Q: What does HSE give for an Ir-for-In substitution in bixbyite indium oxide (Ia-3) (In site type: 6 × O at mean 2.18 Å, spin polarization 3 μB at q = +3 and 2 μB at q = +2) (remark: the host also self-traps holes; such energies were too low in their lab check)?
A: The vertical optical transition energy for hole ionization at q = +3 is 1.04 eV.

Q: What does HISS give for a Mg-for-Zr substitution in baddeleyite (zirconia) (total magnetic moment 2 μB for q = +2 and 1 μB for q = +1) (remark: the same atoms are lower as another defect; the host also self-traps holes; such values missed their lab check)?
A: The vertical optical transition energy for hole ionization at q = +2 is 2.22 eV.

Task: estimate the HISS result for a pair made of a W-for-Hf substitution and a missing Hf atom in m-hafnium oxide (total magnetic moment 2 μB for q = +2 and 1 μB for q = +1) (remark: the same atoms are lower as another defect; the pair isn't bound at some charges; the host also self-traps holes; such values missed their lab check).
Answer: vertical optical transition energy for hole ionization at q = +2 3.21 eV

Q: What does HSE give for W on Al's site in α-Al2O3 (R-3c) (net spin 3 μB at charge 0 and 2 μB at charge -1) (remark: a lower electronic state was found; a lower state was found; such energies were too low in their lab check)?
A: The optical ionization energy (vertical) for electron detrapping from charge -1 is 2.42 eV and the Eem for hole capture at q = -1 (vertical, if radiative) is 5.69 eV.